Calculated properties

[HSE] monoclinic NaLiRu2O6 (C2, No. 5) (remark: doubtful: it includes the strain energy of another functional's geometry): formation energy referenced to the C2/m phases of LiRuO3 and NaRuO3 = -11.67 meV/atom